{"formula": "trigonal InGeAsS", "sg": "P3m1", "xc": "r2SCAN+rVV10", "root-mean-square displacement of sulfur along the c axis at 298 K [Å]": 0.143, "rms vibrational amplitude of sulfur in a direction perpendicular to c at 298 K [Å]": 0.106}
{"formula": "orthorhombic GeAsS", "sg": "Pnna", "xc": "r2SCAN+rVV10", "rms displacement of S along the a axis at 298 K [Å]": 0.135, "rms vibrational amplitude of S in the b direction at 298 K [Å]": 0.129, "root-mean-square displacement of sulfur along the c axis at 298 K [Å]": 0.128}
{"formula": "monoclinic BaZrGe2O7", "sg": "C2", "xc": "r²SCAN", "rms displacement of Ba along the a axis at 298 K [Å]": 0.085, "rms vibrational amplitude of Ba in the b direction at 298 K [Å]": 0.078, "root-mean-square displacement of barium along the c axis at 298 K [Å]": 0.110, "rms displacement of Zr along the a axis at 298 K [Å]": 0.062, "rms vibrational amplitude of Zr in the b direction at 298 K [Å]": 0.066, "root-mean-square displacement of zirconium along the c axis at 298 K [Å]": 0.067}
{"formula": "Mg2MnTaO6", "sg": "P1", "xc": "r2SCAN+U", "rms displacement of Ta along the a axis at 298 K [Å]": 0.055, "rms vibrational amplitude of Ta in the b direction at 298 K [Å]": 0.054, "root-mean-square displacement of tantalum along the c axis at 298 K [Å]": 0.054, "rms displacement of O along the a axis at 298 K [Å]": 0.070, "rms vibrational amplitude of O in the b direction at 298 K [Å]": 0.069, "root-mean-square displacement of oxygen along the c axis at 298 K [Å]": 0.071}
{"formula": "monoclinic Ag2Ga2TeS3", "sg": "C2", "xc": "r²SCAN", "rms displacement of Te along the a axis at 298 K [Å]": 0.148, "rms vibrational amplitude of Te in the b direction at 298 K [Å]": 0.110, "root-mean-square displacement of tellurium along the c axis at 298 K [Å]": 0.118, "rms displacement of S along the a axis at 298 K [Å]": 0.114, "rms vibrational amplitude of S in the b direction at 298 K [Å]": 0.113, "root-mean-square displacement of sulfur along the c axis at 298 K [Å]": 0.113}
{"formula": "ZnGeAsP", "sg": "Cc", "xc": "r²SCAN", "rms displacement of As along the a axis at 298 K [Å]": 0.082, "rms vibrational amplitude of As in the b direction at 298 K [Å]": 0.082, "root-mean-square displacement of arsenic along the c axis at 298 K [Å]": 0.085, "rms displacement of P along the a axis at 298 K [Å]": 0.083, "rms vibrational amplitude of P in the b direction at 298 K [Å]": 0.083, "root-mean-square displacement of phosphorus along the c axis at 298 K [Å]": 0.081}
{"formula": "orthorhombic NaO3", "sg": "Imm2", "xc": "r²SCAN", "rms displacement of Na along the a axis at 298 K [Å]": 0.151, "rms vibrational amplitude of Na in the b direction at 298 K [Å]": 0.134, "root-mean-square displacement of sodium along the c axis at 298 K [Å]": 0.156, "rms displacement of O along the a axis at 298 K [Å]": 0.195, "rms vibrational amplitude of O in the b direction at 298 K [Å]": 0.120, "root-mean-square displacement of oxygen along the c axis at 298 K [Å]": 0.151}
{"formula": "trigonal SrRuSbO6", "sg": "P312", "xc": "r²SCAN", "root-mean-square displacement of oxygen along the c axis at 298 K [Å]": 0.094, "rms vibrational amplitude of oxygen in a direction perpendicular to c at 298 K [Å]": 0.086}